At the DFT (r2SCAN) level, h-BN-like GaN with 33.3% La substitution on the cation sublattice, layers constrained to be planar (zero stress, one Ga32La16N48 special quasirandom structure (SQS)) (remark: not checked against measurements) shows a relative energy (wurtzite phase = 0) of 281.9 meV per formula unit.